Simulation summary

Compound  Case  Method  Remark  Result
methylated amorphous SiO2 (a model of SiOCH), with 2.8 Si-CH3 and 1.4 OH per nm²  HCOOH adsorbed, 1.45 nm² cell, gas at 10 Pa  transition-state theory on r2SCAN+rVV10  not checked against measurements; one patch of a glass that a learned potential made; the slab may have a lower form  log10 of the equilibrium fractional coverage by the intact molecule, ignoring reactions (250 °C) -5.5
CF3O⁻ + CHF2 channel of dissociative attachment to CF3OCHF2 in the gas phase  parent molecule: difluoromethyl trifluoromethyl ether  B2GP-PLYP-D3(BJ)//ωB97X-D3(BJ)  not checked against measurements  thermochemical threshold energy at 0 K -0.09 eV